Simulation summary

WZrS4 in P-6m2, -1% biaxial strain in the (0001) plane by PBE+D3(BJ) -> V/N 19 Å3/atom
halite (NaCl) by HSE -> computed direct band gap 6.566 eV [lab value: band gap 8.97 eV]
B2NSb in P-6m2 by DFT-LDA -> formation energy 1.5 eV/atom
ordered AlTe0.25Se0.25S0.5 in P3m1 by PBE+D3(BJ) -> reciprocal of the direction-averaged inverse hole effective mass 0.302 m_0, G_Hill 19.30 GPa, Young's modulus (Voigt–Reuss–Hill average) 47.93 GPa, elastic stiffness coefficient c11 95.59 GPa, elastic stiffness coefficient c12 25.40 GPa
Al3Sc2YN6 in Cm by PET-OMat-S+D3(BJ) (machine-learned potential) -> lowest optical-branch frequency at the BZ center (negative for an imaginary mode) 71.72 cm⁻¹
Ga3As2N5 in I-4m2 by r²SCAN -> V/N 13 Å3/atom
orthorhombic PtGe by GGA-PBE -> average DOS within approximately ±0.2 eV of the Fermi level 0.260 states/eV per atom
Al3YO6 in R3, -1.2% uniaxial strain along [0001] by HSE06@PBE -> computed direct band gap 7.010 eV